At the PET-OMat-S (machine-learned potential) level, CrVO₃ in R3c, rhombohedral shows a volume of 10.5 Å³/atom.